{"formula": "tetragonal CoCu₄Ag₄", "sg": "#139", "xc": "PET-OMat-S (machine-learned potential)", "remark": "not the ground state", "cell volume per atom [Å3/atom]": 14.5}